Within r2SCAN+rVV10, C₂F₄ adsorbate on the clean (111) surface of copper (adsorbed as the whole molecule, 1.14 per square nanometre) is found to have a shortest interfacial C-Cu bond, adsorbate C to substrate Cu of 1.98 Å, a largest change in C–C bond distance upon adsorption of 0.204 Å and a maximum adsorption-induced C–F bond length change of 0.104 Å.